HgMgSe₂ (space group I4̄2d, #122) by r²SCAN+rVV10 and r²SCAN → strongest IR peak position 283 cm⁻¹, intensity of the strongest infrared line 299 km/mol, ΣI_IR 944 km/mol, maximum polar LO phonon wavenumber 314 cm⁻¹
CsYSe₂O₆ (space group Pa3̄, #205) by DFT (r2SCAN) → strongest IR peak position 698 cm⁻¹, intensity of the strongest infrared line 4342 km/mol, ΣI_IR 6671 km/mol, maximum polar LO phonon wavenumber 854 cm⁻¹
BiCu₂O₆As (space group Pnma, #62) by r²SCAN and HSE06 → strongest IR peak position 708 cm⁻¹, intensity of the strongest infrared line 993 km/mol, ΣI_IR 6215 km/mol, maximum polar LO phonon wavenumber 905 cm⁻¹
CrLaOS₂ (space group Pnma, #62) by r²SCAN and PBEsol+U → strongest IR peak position 361 cm⁻¹, intensity of the strongest infrared line 587 km/mol, ΣI_IR 3433 km/mol, maximum polar LO phonon wavenumber 586 cm⁻¹
CrBeY₃S₇ (space group P6₃, #173) by r²SCAN and HSE06 → strongest IR peak position 180 cm⁻¹, intensity of the strongest infrared line 1248 km/mol, ΣI_IR 6323 km/mol, maximum polar LO phonon wavenumber 555 cm⁻¹
In₂MnBiS₆ (space group P2₁/m, #11) by r²SCAN+rVV10 and PBEsol+U → strongest IR peak position 312 cm⁻¹, intensity of the strongest infrared line 972 km/mol, ΣI_IR 5389 km/mol, maximum polar LO phonon wavenumber 405 cm⁻¹
Sc₂H₃P₃O₉ (space group P6₃/m, #176) by DFT (r2SCAN) → strongest IR peak position 1004 cm⁻¹, intensity of the strongest infrared line 3326 km/mol, ΣI_IR 13315 km/mol, maximum polar LO phonon wavenumber 2502 cm⁻¹
angelellite (Fe₄O₁₁As₂) by r²SCAN+U and HSE06 → strongest IR peak position 533 cm⁻¹, intensity of the strongest infrared line 1593 km/mol, ΣI_IR 15274 km/mol, maximum polar LO phonon wavenumber 939 cm⁻¹
Lu2Cu2O5 (space group Pna21) by r²SCAN and HSE06 → strongest IR peak position 422 cm⁻¹, intensity of the strongest infrared line 1358 km/mol, ΣI_IR 5482 km/mol, maximum polar LO phonon wavenumber 648 cm⁻¹
arsenopyrite-type RuAsS by DFT (r2SCAN) → strongest IR peak position 261 cm⁻¹, intensity of the strongest infrared line 330 km/mol, ΣI_IR 1578 km/mol, maximum polar LO phonon wavenumber 444 cm⁻¹
CrIn₂ScO₆ (space group R3, #146) by r²SCAN+U and HSE06 → strongest IR peak position 428 cm⁻¹, intensity of the strongest infrared line 2130 km/mol, ΣI_IR 8808 km/mol, maximum polar LO phonon wavenumber 689 cm⁻¹
Ba(IO₃)₂ (barium iodate) (space group C2/c, #15) by DFT (r2SCAN) → strongest IR peak position 727 cm⁻¹, intensity of the strongest infrared line 1155 km/mol, ΣI_IR 4238 km/mol, maximum polar LO phonon wavenumber 822 cm⁻¹